Calculated properties

| Crystal | Case | Functional | Remark | Result |
|---|---|---|---|---|
| amorphous indium gallium zinc oxide with an atomic ratio of In:Ga:Zn = 1:1:2 | O atom (bonded to 1 Ga and 2 Zn; 3.87 Å from the defect) at interstitial H (charge +1; as a hydroxyl; nearest metals Zn at 2.6 Å, In at 2.6 Å, In at 2.8 Å, Zn at 2.8 Å and Ga at 3.0 Å) | r2SCAN | such values missed their lab check; a learned potential made the glass | ¹⁷O quadrupolar coupling constant C_Q 5.06 MHz; electric-field-gradient (EFG) asymmetry η 0.16 |
| NH<sub>3</sub>* → NH<sub>2</sub>* + H* on Ru/Si-terminated RuSi(110) with the CsCl structure | - | r2SCAN+rVV10//rev-vdW-DF2 | not checked against measurements | energy change of the surface reaction, each species adsorbed on its own 0.50 eV |